GGA-PBE run on Ca6N2SbAs [Fm-3m], neutral Ca self-interstitial (Ca_i), simulation box of 30 atoms finished: maximum host-atom displacement Δr_max = 1.224 Å
GGA-PBE run on In4GaAs5 [Cm], neutral O interstitial defect (O_i), simulation box of 30 atoms finished: maximum host-atom displacement Δr_max = 0.518 Å
GGA-PBEsol run on Cs5RbCl6 [P-3m1], neutral H interstitial defect (H_i), simulation box of 36 atoms finished: maximum host-atom displacement Δr_max = 0.053 Å
GGA-PBE run on InGa3Al2N6 [P3m1], neutral H interstitial defect (H_i), simulation box of 36 atoms finished: maximum host-atom displacement Δr_max = 0.296 Å
GGA-PBEsol run on Al2CTe [R3m], neutral H interstitial defect (H_i), simulation box of 64 atoms finished: maximum host-atom displacement Δr_max = 0.796 Å
GGA-PBEsol run on VTiCN [R3m], neutral H interstitial defect (H_i), simulation box of 28 atoms finished: maximum host-atom displacement Δr_max = 0.193 Å
r²SCAN+rVV10 run on Mo4SSe7 [P3m1], neutral Mo self-interstitial (Mo_i), simulation box of 36 atoms finished: maximum host-atom displacement Δr_max = 0.285 Å
GGA-PBE run on Pt3NiGeSi3 [Pm], neutral H interstitial, 32-atom cell finished: maximum host-atom displacement Δr_max = 0.236 Å
r²SCAN run on Mg14AgSb [P-6m2], neutral Mg interstitial, 32-atom cell finished: maximum host-atom displacement Δr_max = 2.179 Å
GGA-PBEsol run on PdCu4Al4Sn [Cm], neutral Sn self-interstitial (Sn_i), simulation box of 30 atoms finished: maximum host-atom displacement Δr_max = 2.304 Å
GGA-PBE run on Ga3AlN4 [P3m1], neutral Ga self-interstitial (Ga_i), simulation box of 32 atoms finished: maximum host-atom displacement Δr_max = 0.619 Å
GGA-PBEsol run on Ce [Fm-3m], neutral C interstitial, 27-atom cell finished: maximum host-atom displacement Δr_max = 0.072 Å
GGA-PBEsol run on ScCu3Se3 [R-3], neutral Se self-interstitial (Se_i), simulation box of 28 atoms finished: maximum host-atom displacement Δr_max = 1.412 Å
GGA-PBEsol run on TiZrN2 [P4/mmm], neutral B interstitial, 32-atom cell finished: maximum host-atom displacement Δr_max = 0.587 Å
GGA-PBE run on In4Sb3As [P-43m], neutral H interstitial defect (H_i), simulation box of 32 atoms finished: maximum host-atom displacement Δr_max = 0.665 Å
r²SCAN+D3(BJ) run on Ga2TeSe [P-6m2], neutral Li interstitial, 32-atom cell finished: maximum host-atom displacement Δr_max = 0.091 Å
GGA-PBEsol run on Ta6O [C2/m], neutral N interstitial, 28-atom cell finished: maximum host-atom displacement Δr_max = 0.241 Å
GGA-PBEsol run on Hf3ZrO8 [Pmm2], neutral O vacancy (VO) (site 3 of 6), simulation box of 24 atoms finished: maximum host-atom displacement Δr_max = 0.106 Å
GGA-PBEsol run on Zn2SeTe [R3m], neutral Se self-interstitial (Se_i), 28-atom supercell under +0.5% (0001) biaxial strain ({111} of the parent cubic lattice) finished: maximum host-atom displacement Δr_max = 1.293 Å
GGA-PBE run on Nowotny–Juza LiZnN, neutral N self-interstitial (N_i), simulation box of 48 atoms finished: maximum host-atom displacement Δr_max = 0.716 Å
GGA-PBEsol run on LiYCu4 [F-43m], neutral O interstitial defect (O_i), simulation box of 24 atoms finished: maximum host-atom displacement Δr_max = 0.319 Å
r²SCAN run on ThRhSi3 [I4mm], neutral Th self-interstitial (Th_i), simulation box of 25 atoms finished: maximum host-atom displacement Δr_max = 1.639 Å
GGA-PBE run on SiGe7 [Pmm2], neutral Ge self-interstitial (Ge_i), simulation box of 32 atoms finished: maximum host-atom displacement Δr_max = 0.154 Å
r²SCAN run on WTi7N8 [P-3m1], neutral O interstitial, 32-atom cell finished: maximum host-atom displacement Δr_max = 0.796 Å